Compound, Symmetry, Functional, Result
WTe3O12, P2, r2SCAN, mean Bader basin volume (W) 8.9 Å³; mean Bader basin volume (Te) 8.7 Å³; mean Bader basin volume (O) 14.8 Å³
Al6AuPtLa2, "P4mm, No. 99", r2SCAN, mean Bader basin volume (La) 22.7 Å³; mean Bader basin volume (Pt) 36.3 Å³; mean Bader basin volume (Au) 35.6 Å³; mean Bader basin volume (Al) 14.9 Å³
In2Mg3Sc4, "P-3m1, No. 164", r2SCAN, mean Bader basin volume (Sc) 17.3 Å³; mean Bader basin volume (Mg) 13.4 Å³; mean Bader basin volume (In) 45.2 Å³
MnCo, Cm, r2SCAN, mean Bader basin volume (Mn) 11.7 Å³; mean Bader basin volume (Co) 12.7 Å³
Co2Ti3, "P4/mmm, No. 123", r2SCAN, mean Bader basin volume (Ti) 12.0 Å³; mean Bader basin volume (Co) 17.1 Å³
SrNi2Al5, Immm, r2SCAN, mean Bader basin volume (Sr) 18.7 Å³; mean Bader basin volume (Ni) 29.9 Å³; mean Bader basin volume (Al) 12.1 Å³
AgZr2, "C2/m, No. 12", r2SCAN, mean Bader basin volume (Zr) 20.1 Å³; mean Bader basin volume (Ag) 23.4 Å³
Sn4CuIr3Sr2, "P-4m2, No. 115", r2SCAN, mean Bader basin volume (Sr) 18.8 Å³; mean Bader basin volume (Ir) 27.7 Å³; mean Bader basin volume (Cu) 17.2 Å³; mean Bader basin volume (Sn) 21.6 Å³
Zn6HfY2, "P6/mmm, No. 191", r2SCAN, mean Bader basin volume (Y) 15.8 Å³; mean Bader basin volume (Hf) 17.1 Å³; mean Bader basin volume (Zn) 19.8 Å³
Pt2PdRh8, "C2/m, No. 12", r2SCAN, mean Bader basin volume (Rh) 13.7 Å³; mean Bader basin volume (Pd) 14.0 Å³; mean Bader basin volume (Pt) 15.6 Å³
Rh2NiSb, I4/mmm, r2SCAN, mean Bader basin volume (Rh) 15.5 Å³; mean Bader basin volume (Ni) 10.9 Å³; mean Bader basin volume (Sb) 15.7 Å³
C10H3Br2Cl2IN2, "P1, No. 1", r²SCAN+rVV10, mean Bader basin volume (C) 9.2 Å³; mean Bader basin volume (H) 7.0 Å³; mean Bader basin volume (N) 15.9 Å³; mean Bader basin volume (I) 44.4 Å³; mean Bader basin volume (Br) 36.1 Å³; mean Bader basin volume (Cl) 29.3 Å³
W2Mo3Si3, Ibam, r2SCAN, mean Bader basin volume (W) 15.4 Å³; mean Bader basin volume (Mo) 14.2 Å³; mean Bader basin volume (Si) 13.5 Å³
Ba2Sr2Sb3, C2/m, r²SCAN+rVV10, mean Bader basin volume (Ba) 32.1 Å³; mean Bader basin volume (Sr) 22.9 Å³; mean Bader basin volume (Sb) 58.0 Å³
HfZrAs2Te2, Imm2, r2SCAN, mean Bader basin volume (Hf) 14.2 Å³; mean Bader basin volume (Zr) 14.4 Å³; mean Bader basin volume (As) 25.2 Å³; mean Bader basin volume (Te) 31.9 Å³
C3H7NO, "P-1, No. 2", r²SCAN+rVV10, mean Bader basin volume (C) 8.2 Å³; mean Bader basin volume (H) 6.0 Å³; mean Bader basin volume (O) 17.5 Å³; mean Bader basin volume (N) 10.8 Å³
K2SnO6H6, "R-3, No. 148", r2SCAN, mean Bader basin volume (K) 18.6 Å³; mean Bader basin volume (Sn) 10.0 Å³; mean Bader basin volume (O) 16.2 Å³; mean Bader basin volume (H) 1.9 Å³
Hf8C4N, "R-3m, No. 166", r2SCAN, mean Bader basin volume (Hf) 15.7 Å³; mean Bader basin volume (C) 14.1 Å³; mean Bader basin volume (N) 12.8 Å³
Ag3Te, "Pm-3m, No. 221", r2SCAN, mean Bader basin volume (Ag) 18.4 Å³; mean Bader basin volume (Te) 25.4 Å³
Ga2CsH3P2O10, "P2_1/c, No. 14", r2SCAN, mean Bader basin volume (Cs) 36.9 Å³; mean Bader basin volume (Ga) 6.9 Å³; mean Bader basin volume (H) 1.7 Å³; mean Bader basin volume (P) 2.8 Å³; mean Bader basin volume (O) 15.2 Å³
beta-Li3Sb, -, r2SCAN, mean Bader basin volume (Li) 3.9 Å³; mean Bader basin volume (Sb) 58.3 Å³
BaZn2Ti2O7, Imm2, r2SCAN, mean Bader basin volume (Ba) 22.3 Å³; mean Bader basin volume (Zn) 9.7 Å³; mean Bader basin volume (Ti) 7.4 Å³; mean Bader basin volume (O) 13.6 Å³
Bi2IrZr6, "P-62m, No. 189", r2SCAN, mean Bader basin volume (Zr) 18.2 Å³; mean Bader basin volume (Ir) 29.4 Å³; mean Bader basin volume (Bi) 32.4 Å³
HgPtPu, "Cmcm, No. 63", r2SCAN, mean Bader basin volume (Pu) 20.8 Å³; mean Bader basin volume (Pt) 23.0 Å³; mean Bader basin volume (Hg) 25.5 Å³
C16H9CrMnO7, "P-1, No. 2", r²SCAN+rVV10, mean Bader basin volume (Cr) 8.9 Å³; mean Bader basin volume (Mn) 8.5 Å³; mean Bader basin volume (H) 5.8 Å³; mean Bader basin volume (C) 10.2 Å³; mean Bader basin volume (O) 19.1 Å³
Ca5Ba3, "Cmmm, No. 65", r2SCAN, mean Bader basin volume (Ba) 45.5 Å³; mean Bader basin volume (Ca) 54.6 Å³
AgCoCaP, "P4/nmm, No. 129", r2SCAN, mean Bader basin volume (Ca) 14.1 Å³; mean Bader basin volume (Co) 11.7 Å³; mean Bader basin volume (Ag) 25.6 Å³; mean Bader basin volume (P) 22.3 Å³
AlPt2Pa, "P6_3/mmc, No. 194", r2SCAN, mean Bader basin volume (Pa) 19.4 Å³; mean Bader basin volume (Pt) 24.4 Å³; mean Bader basin volume (Al) 7.4 Å³
ScSr2SbO6, "P2_1/c, No. 14", r2SCAN, mean Bader basin volume (Sr) 16.1 Å³; mean Bader basin volume (Sc) 8.1 Å³; mean Bader basin volume (Sb) 8.6 Å³; mean Bader basin volume (O) 13.6 Å³
Ir2ScY2, "P4/mbm, No. 127", r2SCAN, mean Bader basin volume (Y) 15.7 Å³; mean Bader basin volume (Sc) 15.8 Å³; mean Bader basin volume (Ir) 30.5 Å³
Y2FeRuSi2, P-4m2, r2SCAN, mean Bader basin volume (Y) 17.1 Å³; mean Bader basin volume (Fe) 12.8 Å³; mean Bader basin volume (Ru) 19.1 Å³; mean Bader basin volume (Si) 22.6 Å³
Cs2Y2PuS6, C2/m, r²SCAN+rVV10, mean Bader basin volume (Cs) 37.3 Å³; mean Bader basin volume (Y) 14.5 Å³; mean Bader basin volume (Pu) 18.8 Å³; mean Bader basin volume (S) 33.4 Å³